Calculated properties

| crystal | symmetry | system | method | result |
|---|---|---|---|---|
| tetragonal HfGaAl | P4/nmm | (001) facet, 7.0 Å film | MVS | work function Φ 3.99 eV |
| tetragonal Ta<sub>5</sub>Ga<sub>3</sub> | I4/mcm | - | r2SCAN+SOC | density of states within about 0.4 eV of the Fermi energy 0.555 states/eV per atom |
| SnSi4 | Cm | Ge substituting for Si (site 2 of 5), 1 in 24 | DFT (r2SCAN) | substitution energy 0.01 eV |
| Zr8Bi | I4/mmm | (001) surface, 4.2 Å film | DFT (r2SCAN) | average nearest-neighbour interatomic distance 2.991 Å; film thickness t from the outermost nuclear positions 2.894 Å; shortest interatomic contact 2.931 Å |